Relaxed structures from a DFT study of the aqueous cleavage of the Hf-O bond of Hf(OH)2F-OHf(OH)3 (a cluster model of HfO2) by H2O2 (keeping its O-O bond); 3 further explicit waters

They can include metastable forms and fragments. Learned potentials proposed many of the starting structures.

An intermediate (1 F, 13 H, 2 Hf and 11 O atoms, singlet), relaxed in B3LYP-D4 in a continuum of water:
27
pbc="F F F"
O 0.22 1.582 2.876
Hf -0.848 0.933 1.299
O -2.633 1.271 2.049
O -0.751 2.56 0.036
O 0.984 0.316 0.262
Hf 1.588 -0.062 -1.766
O 3.352 -0.777 -1.09
O 0.853 2.049 -1.88
F 2.324 0.391 -3.574
O 0.721 -1.917 -1.947
O -0.266 -0.85 -2.306
O -0.729 -1.176 2.129
O -1.817 -0.32 -0.321
O 0.021 -3.017 0.418
H 0.568 2.413 -2.732
H -3.573 1.297 2.249
H -1.54 3.083 -0.163
H -0.453 -1.9 1.48
H 0.174 2.333 -1.165
H -1.241 -0.577 -1.121
H 1.185 1.572 2.94
H 1.627 -0.056 0.885
H 3.514 -1.583 -0.583
H -2.67 -0.012 -0.663
H -0.181 -1.287 2.922
H -0.684 -3.655 0.23
H 0.253 -2.611 -0.463

An intermediate (1 F, 13 H, 2 Hf and 11 O atoms, singlet), relaxed in B3LYP-D4 in a continuum of water:
27
pbc="F F F"
O -0.445 -0.147 3.114
Hf -1.325 0.754 1.163
O -3.2 0.59 1.876
O -0.837 2.493 2.021
O 0.638 0.321 0.336
Hf 1.468 -0.811 -1.323
O 3.362 -0.784 -0.527
O -0.219 0.294 -2.441
F 1.964 -1.426 -3.175
O 1.264 -2.658 -0.437
O -0.027 -2.268 -1.071
O -1.51 -1.444 0.788
O -1.805 1.411 -0.712
O 2.34 1.266 -1.969
H -0.731 -0.262 -3.048
H -3.823 -0.145 1.812
H -0.541 2.704 2.916
H -0.928 -1.842 0.022
H 1.972 1.685 -2.763
H -0.889 0.744 -1.829
H 0.274 0.339 3.55
H 1.338 0.74 0.859
H 3.632 -1.522 0.036
H -2.723 1.554 -0.98
H -2.393 -1.839 0.742
H -0.163 -1.076 3.083
H 3.306 1.332 -2.045

An intermediate (1 F, 13 H, 2 Hf and 11 O atoms, singlet), relaxed in B3LYP-D4 in a continuum of water:
27
pbc="F F F"
O -0.494 2.198 0.431
Hf 1.149 1.85 -1.019
O -0.15 2.418 -2.435
O 2.255 3.487 -0.826
O -0.231 -0.368 -1.005
Hf -0.744 -1.687 0.983
O -2.436 -2.595 -0.313
O 1.219 -1.228 1.6
F 0.178 -3.036 -0.247
O -2.296 -0.325 1.137
O -1.106 0.228 1.831
O 1.99 1.023 0.86
O 2.351 0.706 -2.134
O -1.229 -2.889 2.519
H 1.88 -1.9 1.377
H -1.04 2.783 -2.352
H 2.049 4.375 -1.15
H 1.689 0.063 1.185
H 1.956 1.602 1.638
H -0.757 1.377 1.047
H -1.318 2.568 0.077
H 0.2 -0.959 -1.648
H -3.362 -2.461 -0.053
H 2.242 -0.187 -2.488
H -2.353 -3.524 -0.581
H -1.067 -0.101 -1.429
H -0.576 -3.418 2.997

An intermediate (1 F, 13 H, 2 Hf and 11 O atoms, singlet), relaxed in B3LYP-D4 in a continuum of water:
27
pbc="F F F"
O -0.543 -0.267 3.09
Hf -1.418 0.654 1.136
O -3.307 0.731 1.884
O -0.853 2.367 2.043
O 0.617 0.398 0.299
Hf 1.477 -0.731 -1.307
O 3.367 -0.816 -0.557
O -0.16 0.401 -2.446
F 1.85 -1.458 -3.141
O 1.167 -2.552 -0.368
O -0.113 -2.216 -1.022
O -1.624 -1.416 0.751
O -1.878 1.32 -0.753
O 2.435 1.265 -1.964
H -0.597 -0.084 -3.163
H -3.956 0.033 1.725
H -0.432 2.542 2.894
H -0.777 -1.923 -0.222
H 2.058 1.735 -2.725
H -0.894 0.775 -1.849
H 0.078 0.271 3.607
H 1.241 1.014 0.71
H 3.622 -1.569 -0.007
H -2.797 1.432 -1.035
H -1.813 -2.069 1.438
H -0.151 -1.153 3.031
H 3.401 1.315 -2.048

An intermediate (1 F, 13 H, 2 Hf and 11 O atoms, singlet), relaxed in B3LYP-D4 in a continuum of water:
27
pbc="F F F"
O -0.028 -0.629 3.274
Hf -0.909 0.705 1.574
O -2.623 1.056 2.594
O 0.196 2.104 2.531
O 0.808 0.032 0.373
Hf 1.081 -0.946 -1.538
O 2.528 0.837 -1.901
O -0.259 0.775 -2.16
F 2.884 -1.687 -1.041
O 0.351 -2.776 -0.89
O -0.839 -1.954 -1.184
O -1.642 -1.212 1.017
O -1.416 1.789 -0.1
O 1.138 -1.368 -3.505
H -0.894 0.576 -2.864
H -3.45 0.566 2.497
H 0.764 2.048 3.31
H -1.238 -1.679 -0.215
H 0.812 -0.373 3.688
H -0.779 1.213 -1.399
H 0.037 -1.58 3.088
H 1.631 0.406 0.723
H 2.211 1.558 -2.469
H -2.299 2.17 -0.2
H -2.538 -1.48 1.259
H 3.433 0.636 -2.191
H 1.042 -0.789 -4.272

An intermediate (1 F, 13 H, 2 Hf and 11 O atoms, singlet), relaxed in B3LYP-D4 in a continuum of water:
27
pbc="F F F"
O -0.533 2.209 0.354
Hf 0.999 1.919 -1.055
O -0.227 2.28 -2.612
O 2.059 3.612 -1.019
O -0.316 -0.408 -1.037
Hf -0.601 -1.741 0.941
O -2.394 -2.621 -0.225
O -0.985 -2.849 2.561
F 0.191 -3.172 -0.245
O -2.166 -0.386 1.214
O -1.013 0.257 1.859
O 1.995 1.205 0.864
O 2.279 0.664 -1.979
O 1.353 -1.198 1.395
H -0.337 -3.434 2.978
H -1.084 2.726 -2.589
H 1.682 4.497 -1.121
H 1.776 0.227 1.104
H 1.781 1.728 1.652
H -0.808 1.085 1.241
H -1.372 2.569 0.03
H 0.113 -0.902 -1.758
H -3.301 -2.453 0.08
H 2.408 -0.29 -1.896
H -2.358 -3.555 -0.489
H -1.186 -0.148 -1.388
H 2.046 -1.823 1.139

An intermediate (1 F, 13 H, 2 Hf and 11 O atoms, singlet), relaxed in B3LYP-D4 in a continuum of water:
27
pbc="F F F"
O 1.853 -2.72 0.613
Hf 1.655 -0.894 -0.227
O 1.462 1.219 -0.384
O 2.281 -0.22 1.91
O -0.415 -0.678 0.523
Hf -2.244 0.298 -0.037
O -3.334 -1.248 0.558
O -1.554 -0.376 -2.047
F -3.673 1.181 -1.121
O -0.876 3.184 0.342
O -0.82 2.064 -0.569
O 3.543 -0.766 -0.935
O -2.417 1.506 1.593
O 0.765 -1.43 -2.006
H 2.099 -3.011 1.5
H 2.122 1.722 -0.882
H 2.116 -0.815 2.659
H -3.195 -1.975 1.179
H -1.733 0.139 -2.848
H -1.424 2.782 1.074
H 0.221 1.73 -0.507
H 3.938 -0.003 -1.376
H -0.565 -1.309 1.245
H -2.451 1.202 2.51
H 1.996 0.664 2.193
H -0.622 -0.801 -2.131
H 1.272 -1.444 -2.829

The products' complex (1 F, 13 H, 2 Hf and 11 O atoms, singlet), relaxed in B3LYP-D4 in a continuum of water:
27
pbc="F F F"
O -0.295 0.308 3.987
Hf -1.27 0.691 2.27
O -2.982 -0.269 2.71
O -1.891 2.562 2.651
O 0.607 1.545 1.366
Hf 1.434 -0.453 -2.048
O 2.163 0.406 -0.346
O 2.877 -1.827 -2.298
F 1.644 1.197 -3.174
O -0.125 -1.527 -1.147
O -0.63 -0.25 -1.747
O -0.387 -1.179 1.385
O -1.935 0.912 0.12
O 0.686 -1.399 -4.07
H 2.878 -2.722 -2.66
H -3.155 -1.21 2.573
H -2.265 3.198 2.028
H -0.266 -1.33 0.379
H 1.361 -1.617 -4.734
H -1.405 0.469 -0.636
H 0.622 0.547 4.181
H 1.219 1.091 0.689
H 2.968 0.103 0.098
H -2.872 0.728 -0.05
H 0.396 -1.544 1.825
H 0.639 2.498 1.193
H -0.015 -0.925 -4.547

The reactants' complex (1 F, 13 H, 2 Hf and 11 O atoms, singlet), relaxed in B3LYP-D4 in a continuum of water:
27
pbc="F F F"
O 1.239 -2.367 0.524
Hf 1.908 -0.572 -0.257
O 2.702 1.107 0.635
O -3.81 -0.58 0.082
O 0.153 0.134 0.82
Hf -1.988 -0.027 0.659
O -1.342 -2.194 0.583
O -1.539 0.014 -1.544
F -2.254 -0.23 2.622
O 1.109 3.265 0.552
O 0.245 2.907 1.655
O 3.621 -1.279 -0.911
O -2.091 2.01 0.693
O 0.995 -0.133 -2.013
H 1.674 -3.187 0.252
H 3.652 1.275 0.555
H -4.264 -0.957 -0.68
H -0.341 -2.374 0.545
H -0.567 -0.053 -1.826
H 1.756 2.498 0.542
H -0.632 2.702 1.213
H 4.502 -1.633 -1.06
H 0.358 0.931 1.345
H -2.581 2.544 0.053
H -1.776 -2.795 -0.042
H -2.055 -0.56 -2.13
H 1.325 -0.446 -2.868
